{"compound": "alpha-Al2O3", "space_group": "R-3c", "system": "interstitial Pt, charge -1, spin 1/2, about C1 symmetry, nucleus: Al with 5 O at 1.84 to 1.94 Å, 2.29 Å from the atom with the most spin", "method": "HSE06", "remark": "this charge is never the stable one; the isotropic part lacks core polarization", "principal ²⁷Al hyperfine coupling of smallest magnitude [MHz]": 168, "²⁷Al principal hyperfine constant A_ii (middle in magnitude) [MHz]": 169, "²⁷Al principal hyperfine constant A_ii (largest in magnitude) [MHz]": 198}